Calculated properties

Task: estimate the r²SCAN+rVV10 with HSE06 band edges result for the Ba(Ga) defect in GaSb (at the chemical-potential limit giving the lowest formation energy, Δμ(Ba) = -2.47 eV, Δμ(Ga) = -0.3 eV (elemental references)) (remark: an unsure finite-size correction; not converged with the cell's size; not checked against measurements).
Answer: formation energy with Fermi level at valence band top (charge +1) 2.84 eV, formation energy with Fermi level at valence band top (charge 0) 3.02 eV, formation energy with Fermi level at valence band top (charge -1) 3.40 eV and formation energy with Fermi level in mid gap 2.96 eV

Q: What does DD-PBE0 on HSE06 geometries give for Li(Mg)–Na(Mg) in MgO (charge 0, spin 1, about C2v symmetry, nucleus: Na with 6 O at 2.20 to 2.27 Å, part of the defect, 2.27 Å from the atom with the most spin) (remark: HSE06, which gave the structure, may spread the hole too far)?
A: The quadrupole coupling eQVzz/h of ²³Na is -3.31 MHz and the net spin on the atom (in its Voronoi cell) is 0.005 electrons.

Q: What does PBEsol on r²SCAN geometries give for Mo on Cu's site in amorphous Cu50Zr50 (mean over sites) (remark: not checked against measurements; a learned potential made the glass; some hops end in hardly any well; only 1 site gave a value; sites were chosen for an easy hop of the host's atom)?
A: The barrier to hop into a neighbouring Cu vacancy is 0.34 eV.

Task: estimate the HSE06 on r²SCAN+rVV10 geometries result for tetragonal (P42/nmc) Hf0.5Zr0.5O2 with Y on 6.25% of the cation sites and P on 6.25% of the cation sites (stress-free, one quasi-random Hf14Zr14Y2P2O64 cell) (remark: not checked against measurements; the tetragonal cell is distorted, and is tetragonal only on average).
Answer: highest filled level relative to the polar Pca21 phase's (aligned at the anions) -0.24 eV and lowest empty level relative to the polar Pca21 phase's (aligned at the anions) 0.08 eV

Task: estimate the HSE06 hybrid DFT result for Li(Al)–O(N) in AlN (spin-1/2 center with charge 0, near-Cs symmetry).
Answer: net spin on all the Al atoms 0.00 electrons, net spin on all the Li atoms 0.02 electrons, net spin on all the N atoms 0.97 electrons and net spin on all the O atoms 0.00 electrons

Q: What does HSE06 hybrid DFT give for Ga on Si's site next to interstitial C in 4H-SiC (P63mc) (in its lowest form at each charge) (remark: not checked against measurements)?
A: The relaxation volume (charge -1, Fermi level at the valence band top) is 15.0 Å³, the relaxation volume (charge -1, Fermi level at the conduction band bottom) is 14.7 Å³, the slope of the formation energy with tensile biaxial strain in the (001) plane (charge -1, Fermi level at the valence band top) is -390 meV/%, the slope of the formation energy with tensile strain under uniaxial stress along [100] (charge -1, Fermi level at the valence band top, minimum over orientations) is -255 meV/% and the slope of the formation energy with tensile strain under uniaxial stress along [100] (charge -1, Fermi level at the valence band top, maximum over orientations) is -104 meV/%.

Q: What does DD-r²SCAN give for the Co(Al) defect in sapphire (Al2O3) (spin-polarized, total moment 3 μB at charge state -1 and 2 μB at charge state -2) (remark: such values missed their lab check)?
A: The emission width at 0 K (hole capture at charge -2) is 0.75 eV.

Task: estimate the r²SCAN+rVV10//rev-vdW-DF2 result for HCOOH* dissociation into HCOO* + H* on the Ru(10-15) surface at an acac coverage of 1.8 nm⁻² (1.69 nm² cell, acac: acetylacetonate) (remark: the same calculation in rev-vdW-DF2 missed its lab check on clean surfaces' barriers; the barrier may be far too high, as the path may not begin at the reactant's lowest pose).
Answer: activation barrier from the adsorbed reactant 0.52 eV and reverse activation barrier from the separately adsorbed products 1.73 eV

Q: What does HSE06 hybrid DFT give for the Ti(B) defect in cubic BN (charge 0, spin 1/2, about D2d symmetry, nucleus: Ti with 4 N at 1.85 Å, part of the defect and with the most spin) (remark: transition-metal guests' couplings missed their lab check; much of the isotropic part may be the PAW potential's error; the orbital term is left out, and may be large)?
A: The principal ⁴⁷Ti hyperfine value (smallest in size) is 17.4 MHz, the principal ⁴⁷Ti hyperfine value (middle in size) is 17.4 MHz, the principal ⁴⁷Ti hyperfine value (largest in size) is 64.8 MHz and the core-polarization part of the isotropic ⁴⁷Ti hyperfine coupling is 54.9 MHz.

Task: estimate the r2SCAN meta-GGA result for V on Zr's site in amorphous Cu50Zr50 (mean over sites) (remark: not checked against measurements; a learned potential made the glass; only 1 site gave a value; sites were chosen for an easy hop of the host's atom).
Answer: binding energy to a neighbouring Zr vacancy (positive if they attract) -0.23 eV and barrier to hop into a neighbouring Zr vacancy 0.79 eV

Task: estimate the r2SCAN meta-GGA result for an O atom (bonded to 1 In and 2 Ga; 3.44 Å from the defect) at an O vacancy (charge 0; the missing O was bonded to 2 In and 1 Ga; nearest metals In at 1.6 Å, Ga at 1.8 Å, In at 2.7 Å, Ga at 3.0 Å and Ga at 3.3 Å) in amorphous In-Ga oxide (In:Ga = 1:2) (remark: not checked against measurements; a learned potential made the glass; with the core hole its sign may differ).
Answer: initial-state O 1s binding-energy shift (relative to its element's mean in the defect-free film) -0.13 eV and initial-state O 1s binding-energy shift (relative to the same atom without the defect) -0.01 eV

Task: estimate the r²SCAN+rVV10//rev-vdW-DF2 result for the reaction CHC(O)CCHCO* → CHC(O)CCHC* + O* on Ir(100) (remark: not checked against measurements).
Answer: reaction energy (each species adsorbed separately) -0.01 eV

Task: estimate the optB88-vdW//rev-vdW-DF2 result for the reaction TiCpCl3* → TiCpCl2* + Cl* on Si/Ti-terminated C54-TiSi2(131) (axes a < b < c) (remark: this method puts whole depositions too far uphill).
Answer: reaction energy (each species adsorbed separately) -1.52 eV

Task: estimate the HSE06 hybrid DFT result for Mg(Ga)–Vac(Ga) in GaN (spin-polarized, total moment 2 μB at charge state -2 and 1 μB at charge state -3) (remark: the pair isn't bound at some charges; such barriers missed their lab check, and real ones can be far lower).
Answer: Marcus capture barrier (electron capture at charge -2) 0.07 eV and Marcus capture barrier (hole capture at charge -3) 1.03 eV

Q: What does HISS give for a Si dangling bond (backed by three Si, a centre of the Pb family) with added H near the interface of HfO2/SiO2 stack on Si(110) (0.9 Å beneath the top (110) surface of Si in contact with SiO2, interface 1) (remark: one site in one model; a lower structure may be missing; the same calculation in HSE06 missed its lab check)?
A: The passivation reaction energy (negative if exothermic) exchanging atoms with H2 molecules (Fermi level at mid-gap of Si) is -0.81 eV.

Task: estimate the RPBE//r²SCAN+rVV10 result for the reaction Zr(NMe2)2* + 2 F* → Zr vacancy + ZrF2(NMe2)2(g) at a top Zr atom (originally bonded to 6 F) on β-phase ZrF4(-111) (surface unit cell of 1.80 nm²) (remark: not checked against measurements; a state may be metastable).
Answer: desorption energy of the etch product -0.06 eV